DFT results

## β-Si3N4(0001) surface with 6.0 NH2 and 6.0 NH groups per nm², N atom (in F5H5HfN3W; bonded to 3 H and Hf; donating an H bond to F, donating an H bond to N) of the adsorbed product of the step Hf-N-H* + WF6 → Hf-N-WF5* + HF (earlier: HfCl4 binds at N-H and loses Cl as HCl, then NH3 replaces the grafted group's Cl with NH2, releasing HCl (three times)), coverage 0.67 per nm²
HSE06 ΔSCF on r²SCAN+rVV10 geometries results
remark: its lab check passed, but had no case like this; the product may have lower forms
N 1s core-level binding energy (CLBE, from the surface's pre-adsorption vacuum level, aligned to one measured peak): 404.00 eV
N 1s relative binding energy (substrate line set to zero): 3.56 eV

## cubic NiSi2 (space group Fm-3m), F_i, in the lowest form on its migration path
GGA-PBEsol results
remark: not checked against measurements
relaxation volume: 5.3 Å^3

## orthorhombic RhSi
RPA@PBEsol//rev-vdW-DF2 results
remark: not checked against measurements
formation enthalpy: -0.80 eV/atom
expt.: RhSi (P213): formation enthalpy = -122.17 kJ/mol

## amorphous TiO2 with 4.1 OH/nm², reaction O-H* + Hf(NMe2)4 → O-Hf(NMe2)3* + HNMe2 (Hf(NMe2)4 = tetrakis(dimethylamido)hafnium) at a full inhibitor layer of ethanol (bound by EtOH + OH* → C2H5O* + H2O; 4.1 per nm²), less one molecule per cell,, 1.46 nm² cell, gas at 10 Pa
transition-state theory on optB88-vdW//r²SCAN+rVV10 results
remark: not checked against measurements; one patch of a glass that a learned potential made; with estimated vibrations
log10(net TOF / s⁻¹) at 150 °C, without competing reactions: -2.2
log10(net TOF / s⁻¹) at 250 °C, without competing reactions: -1.0
log10(net TOF / s⁻¹) at 350 °C, without competing reactions: -1.8